First-principles data

| crystal | symmetry | case | functional | remark | result |
|---|---|---|---|---|---|
| AlGaIn2Sb4 | Cm | - | PBEsol | - | average volume per atom 31.6 A^3/atom |
| InCuSiO4 | I2_12_12_1 | - | LDA | doubtful: it relaxed to a cell whose proportions differ from the given one's by over 8% | average volume per atom 11.2 A^3/atom |
| FePbLiF6 | P-31c | - | r2SCAN | - | total magnetic moment per atom 0.00 μ_B/atom |
| ordered Sn0.5Ge0.5 | Pmma | - | PBE | - | cell length a 4.371 Å; lattice parameter b 4.393 Å; c-axis length 6.244 Å; ρ 5.300 g/cm³; mean distance to the closest neighbouring atom 2.633 Å; shortest interatomic distance involving Sn 2.687 Å |
| CS2 (carbon bisulfide) | Ima2 | - | HSE06@PBE | - | computed direct band gap 2.864 eV |
| MgGeSSe | R3m | - | PBEsol | - | second-order elastic constant C13 42.87 GPa; second-order elastic constant C33 103.3 GPa; second-order elastic constant C44 44.58 GPa |
| MnAg6O4 | P6_3mc | - | PBEsol | - | spin polarisation in the vicinity of the Fermi level 0.54 %; maximum spin magnetic moment on a single atom 1.340 Bohr magnetons |
| Hf2Ca2SiCl5 | Immm | - | PET-OMAD-S (machine-learned potential) | - | lowest zone-center optical phonon frequency (negative if imaginary) 52.31 1/cm |
| Ti2BaEuO6 | P4/mmm | - | MACE-MPA-0 (machine-learned potential) | - | lowest zone-center optical phonon frequency (negative if imaginary) -96.12 1/cm |
| InGaAlP3 | P3m1 | - | HSE06 | - | computed direct band gap 2.035 eV |
| GaIn2Sc2N5 | R3m | +1.5% biaxial strain in the (0001) plane, other dimensions held | LDA | - | mean distance to the closest neighbouring atom 2.234 Å; d_min(In–first shell) 2.302 Å; longest In bond length in the first coordination shell 2.323 Å |
| ZnMg2O3 | P3m1 | P3m1 order with 17% unlike pairs | rigid-ion Morse (force field) | - | average volume per atom 11.9 A^3/atom |